| formula | system | theory | remark | result |
|---|---|---|---|---|
| a 2-atom Pd cluster on β-Si3N4(10-10) with 4.5 NH2 and 4.5 NH per nm² | lowest heaped or upright form | r²SCAN+rVV10 | - | shortest Pd-Pd distance in the cluster 2.50 angstrom; distance to the nearest surface N atom 2.04 angstrom; Σq_Bader over the cluster atoms -0.20 e; Σm_Hirshfeld over the cluster atoms (spin only) 0.0 Bohr magnetons; adhesion energy relative to the free cluster frozen in its supported geometry (positive = bound) 2.29 eV |
| adsorbed palladium cluster of 3 atoms on clean RuO2(110) | lowest heaped or upright form | PBEsol | the slab's magnetism may be an artefact | shortest Pd-Pd distance in the cluster 2.49 angstrom; distance to the nearest surface O atom 2.12 angstrom; Σq_Bader over the cluster atoms 0.51 e; Σm_Hirshfeld over the cluster atoms (spin only) 0.0 Bohr magnetons; adhesion energy relative to the free cluster frozen in its supported geometry (positive = bound) 3.75 eV |